Calculated properties

When BaHgO<sub>2</sub> (R-3m) is calculated with r²SCAN, of the electrons alone, the optical birefringence is 0.271 and the refractive index n is 1.863.

We ran r²SCAN, of the electrons alone, at long wavelengths on KMgBO3 (C2/m) and found that its optical birefringence is 0.061 and its refractive index n is 1.519.

When CsClF<sub>2</sub> (R-3m) is calculated with HSE06, of the electrons alone, at long wavelengths, the optical birefringence is 0.246 and the refractive index n is 1.536.

When KSbP<sub>2</sub>Se<sub>6</sub> (P2<sub>1</sub>) is calculated with r²SCAN, of the electrons alone, at long wavelengths, the optical birefringence is 0.107 and the refractive index n is 2.598.

When perovskite-type RbNbO3 (Amm2) is calculated with HSE06, of the electrons alone, at long wavelengths, the optical birefringence is 0.207 and the refractive index n is 2.040.

When LaSeCl (Pnma) is calculated with r²SCAN, of the electrons alone, at long wavelengths, the optical birefringence is 0.079 and the refractive index n is 2.518.

When Ra<sub>2</sub>SrF<sub>6</sub> (Immm) is calculated with HSE06, of the electrons alone, at long wavelengths, the optical birefringence is 0.002 and the refractive index n is 1.482.

When NaMoO<sub>3</sub>F (C2/m) is calculated with HSE06, of the electrons alone, at long wavelengths, the optical birefringence is 0.278 and the refractive index n is 1.658.

When CdCl (Immm) is calculated with r²SCAN, of the electrons alone, the optical birefringence is 0.210 and the refractive index n is 2.070.

We ran HSE06, of the electrons alone, at long wavelengths on LiHgB3O6 (C2/m) and found that its optical birefringence is 0.245 and its refractive index n is 1.523.

When CuC<sub>4</sub>N<sub>3</sub> (Pmn2<sub>1</sub>) is calculated with r²SCAN, of the electrons alone, the optical birefringence is 0.764 and the refractive index n is 1.931.

When cubic CsSrCl<sub>3</sub> (Pm-3m) is calculated with r²SCAN, of the electrons alone, the optical birefringence is 0.000 and the refractive index n is 1.575.

We ran r²SCAN, of the electrons alone, at long wavelengths on CsSnCl<sub>3</sub> (R3m) and found that its optical birefringence is 0.061 and its refractive index n is 2.124.

We ran HSE06, of the electrons alone, at long wavelengths on CaO2 (C2/c) and found that its optical birefringence is 0.147 and its refractive index n is 1.713. When CaO2 (tetragonal, I4/mmm) is measured, the refractive index is 1.895 (at 589 nm).

We ran r²SCAN, of the electrons alone on α-ZrNI (Pmmn) and found that its optical birefringence is 0.511 and its refractive index n is 2.417.

We ran r²SCAN, of the electrons alone, at long wavelengths on orthorhombic GeS (Pnma) and found that its optical birefringence is 0.127 and its refractive index n is 3.261. Experimentally, it has a refractive index of 3.5 (single crystal, 298 K, zero-frequency limit, electronic part only).

When LiScSe<sub>2</sub> (R-3m) is calculated with r²SCAN, of the electrons alone, the optical birefringence is 0.384 and the refractive index n is 2.678.

When PbI<sub>2</sub> (P-62m) is calculated with r²SCAN, of the electrons alone, the optical birefringence is 0.069 and the refractive index n is 2.903. In experiments on PbI2 (P-3m1), the refractive index is 2.7.

We ran r²SCAN, of the electrons alone, at long wavelengths on K2NiP2 (Cmcm) and found that its optical birefringence is 0.917 and its refractive index n is 2.721.

When BeSn(PO<sub>4</sub>)<sub>2</sub> (P-4) is calculated with r²SCAN, of the electrons alone, at long wavelengths, the optical birefringence is 0.042 and the refractive index n is 1.610.

When SrHgO2 (P63/mmc) is calculated with HSE06, of the electrons alone, at long wavelengths, the optical birefringence is 0.258 and the refractive index n is 1.816.

When RbTlSb<sub>2</sub>Te<sub>4</sub> (P2/m) is calculated with r²SCAN, of the electrons alone, the optical birefringence is 0.754 and the refractive index n is 4.131.

We ran r²SCAN, of the electrons alone, at long wavelengths on LuInS<sub>2</sub> (R-3m) and found that its optical birefringence is 0.152 and its refractive index n is 2.821.

When RbNbS<sub>2</sub> (P6<sub>3</sub>/mmc) is calculated with r²SCAN, of the electrons alone, at long wavelengths, the optical birefringence is 1.184.

When LiBePdBr<sub>5</sub> (Cm) is calculated with r²SCAN, of the electrons alone, at long wavelengths, the optical birefringence is 0.443 and the refractive index n is 2.031.

We ran HSE06, of the electrons alone, at long wavelengths on K2NiF4-type Sr<sub>2</sub>HfO<sub>4</sub> and found that its optical birefringence is 0.021 and its refractive index n is 1.903.

When AgGaI<sub>4</sub> (I-4) is calculated with r²SCAN, of the electrons alone, at long wavelengths, the optical birefringence is 0.053 and the refractive index n is 2.080.

We ran r²SCAN, of the electrons alone on LuOI (Cmcm) and found that its optical birefringence is 0.243 and its refractive index n is 1.923.

We ran HSE06, of the electrons alone, at long wavelengths on CsClF<sub>4</sub> (Cmmm) and found that its optical birefringence is 0.217 and its refractive index n is 1.483.

When LiBiS<sub>2</sub> (C2/m) is calculated with r²SCAN, of the electrons alone, the optical birefringence is 0.802 and the refractive index n is 3.383.

We ran r²SCAN, of the electrons alone, at long wavelengths on 1T-ZrS2 (P-3m1) and found that its optical birefringence is 0.840 and its refractive index n is 2.845. Measurements on it find a refractive index of 1.74 (along c).

We ran r²SCAN, of the electrons alone, at long wavelengths on HfClF<sub>3</sub> (P-1) and found that its optical birefringence is 0.137 and its refractive index n is 1.624.